Calculated properties

r²SCAN gives Al$_2$PdPt$_4$Y (I4/mmm) an aluminum electric field gradient (V$_{zz}$) of -0.56 ×10²¹ V/m², an asymmetry parameter η of the Al EFG tensor of 0.00, an Al quadrupolar coupling magnitude of 1.99 MHz and a highest NQR transition frequency for Al of 0.597 MHz. r2SCAN+rVV10 gives As$_2$K$_3$S$_8$Y (C2/c) an yttrium electric field gradient (V$_{zz}$) of -5.60 ×10²¹ V/m², an asymmetry parameter η of the Y EFG tensor of 0.49, an arsenic electric field gradient (V$_{zz}$) of -4.04 ×10²¹ V/m², an asymmetry parameter η of the As EFG tensor of 0.11, an As quadrupolar coupling magnitude of 30.4 MHz and a highest NQR transition frequency for As of 15.2 MHz. r2SCAN+U gives CoGeMgO$_4$ (Imma) a magnesium electric field gradient (V$_{zz}$) of -0.84 ×10²¹ V/m², an asymmetry parameter η of the Mg EFG tensor of 0.09, a Mg quadrupolar coupling magnitude of 4.02 MHz, a highest NQR transition frequency for Mg of 1.20 MHz, a cobalt electric field gradient (V$_{zz}$) of -12.0 ×10²¹ V/m² and an asymmetry parameter η of the Co EFG tensor of 0.38. r²SCAN predicts that Al$_2$FeIr$_2$NiTi$_2$ (P$\bar{4}$m2) has a titanium electric field gradient (V$_{zz}$) of 0.65 ×10²¹ V/m², an asymmetry parameter η of the Ti EFG tensor of 0.89, a Ti quadrupolar coupling magnitude of 3.89 MHz, a highest NQR transition frequency for Ti of 0.763 MHz, an iron electric field gradient (V$_{zz}$) of 0.93 ×10²¹ V/m² and an asymmetry parameter η of the Fe EFG tensor of 0.00. r²SCAN predicts that AgGa$_2$Sr$_5$ (I4/mcm) has a silver electric field gradient (V$_{zz}$) of -4.77 ×10²¹ V/m², an asymmetry parameter η of the Ag EFG tensor of 0.00, a gallium electric field gradient (V$_{zz}$) of -6.36 ×10²¹ V/m², an asymmetry parameter η of the Ga EFG tensor of 0.70, a Ga quadrupolar coupling magnitude of 26.3 MHz and a highest NQR transition frequency for Ga of 14.2 MHz. r2SCAN+rVV10 gives Cl$_6$Cs$_2$Rb$_3$Tl (C2/m) a cesium electric field gradient (V$_{zz}$) of -1.71 ×10²¹ V/m², an asymmetry parameter η of the Cs EFG tensor of 0.98, a Cs quadrupolar coupling magnitude of 0.142 MHz, a highest NQR transition frequency for Cs of 0.027 MHz, a thallium electric field gradient (V$_{zz}$) of -1.75 ×10²¹ V/m² and an asymmetry parameter η of the Tl EFG tensor of 0.95. r²SCAN gives Ga$_6$LaNi$_4$ (P$\bar{6}$m2) a lanthanum electric field gradient (V$_{zz}$) of -8.18 ×10²¹ V/m², an asymmetry parameter η of the La EFG tensor of 0.00, a La quadrupolar coupling magnitude of 40.7 MHz and a highest NQR transition frequency for La of 8.73 MHz. r2SCAN+rVV10 gives I$_6$PbTh (P$\bar{3}$1c) an iodine electric field gradient (V$_{zz}$) of 22.4 ×10²¹ V/m², an asymmetry parameter η of the I EFG tensor of 0.46, an I quadrupolar coupling magnitude of 373 MHz and a highest NQR transition frequency for I of 108 MHz. r²SCAN predicts that As$_2$CaPd (Cmcm) has a calcium electric field gradient (V$_{zz}$) of 1.83 ×10²¹ V/m², an asymmetry parameter η of the Ca EFG tensor of 0.79, a Ca quadrupolar coupling magnitude of 1.81 MHz, a highest NQR transition frequency for Ca of 0.361 MHz, an arsenic electric field gradient (V$_{zz}$) of 15.9 ×10²¹ V/m² and an asymmetry parameter η of the As EFG tensor of 0.41. r2SCAN+rVV10 predicts that CaPbMnSe3 (Cmcm) has a calcium electric field gradient (V$_{zz}$) of 0.55 ×10²¹ V/m², an asymmetry parameter η of the Ca EFG tensor of 0.12, a Ca quadrupolar coupling magnitude of 0.540 MHz, a highest NQR transition frequency for Ca of 0.116 MHz, a lead electric field gradient (V$_{zz}$) of -9.35 ×10²¹ V/m² and an asymmetry parameter η of the Pb EFG tensor of 0.45. r²SCAN gives Rh$_4$SiZn$_3$ (I4/mmm) a rhodium electric field gradient (V$_{zz}$) of -2.27 ×10²¹ V/m², an asymmetry parameter η of the Rh EFG tensor of 0.85, a silicon electric field gradient (V$_{zz}$) of 0.09 ×10²¹ V/m² and an asymmetry parameter η of the Si EFG tensor of 0.00. r2SCAN+U predicts that CuLu$_2$O$_4$ (I4/mmm) has a lutetium electric field gradient (V$_{zz}$) of 9.52 ×10²¹ V/m², an asymmetry parameter η of the Lu EFG tensor of 0.00, a Lu quadrupolar coupling magnitude of 803 MHz, a highest NQR transition frequency for Lu of 172 MHz, a copper electric field gradient (V$_{zz}$) of -3.42 ×10²¹ V/m² and an asymmetry parameter η of the Cu EFG tensor of 0.00. r²SCAN predicts that Na2HPO4 (P21) has a hydrogen electric field gradient (V$_{zz}$) of 1.95 ×10²¹ V/m², an asymmetry parameter η of the H EFG tensor of 0.19, a H quadrupolar coupling magnitude of 0.135 MHz, a highest NQR transition frequency for H of 0.108 MHz, a phosphorus electric field gradient (V$_{zz}$) of 4.93 ×10²¹ V/m² and an asymmetry parameter η of the P EFG tensor of 0.49. r²SCAN predicts that NaAu3Ge (Pa-3) has a sodium electric field gradient (V$_{zz}$) of 0.24 ×10²¹ V/m², an asymmetry parameter η of the Na EFG tensor of 0.00, a Na quadrupolar coupling magnitude of 0.602 MHz, a highest NQR transition frequency for Na of 0.301 MHz, a germanium electric field gradient (V$_{zz}$) of 3.70 ×10²¹ V/m² and an asymmetry parameter η of the Ge EFG tensor of 0.00. r²SCAN predicts that SrCaPtGa (Amm2) has a strontium electric field gradient (V$_{zz}$) of -4.15 ×10²¹ V/m², an asymmetry parameter η of the Sr EFG tensor of 0.44, a Sr quadrupolar coupling magnitude of 30.6 MHz, a highest NQR transition frequency for Sr of 5.02 MHz, a calcium electric field gradient (V$_{zz}$) of -1.22 ×10²¹ V/m² and an asymmetry parameter η of the Ca EFG tensor of 0.05. r2SCAN+rVV10 predicts that In$_3$PaPb$_2$Se$_6$ (C2/m) has a lead electric field gradient (V$_{zz}$) of -2.28 ×10²¹ V/m², an asymmetry parameter η of the Pb EFG tensor of 0.57, a protactinium electric field gradient (V$_{zz}$) of 6.21 ×10²¹ V/m² and an asymmetry parameter η of the Pa EFG tensor of 0.56.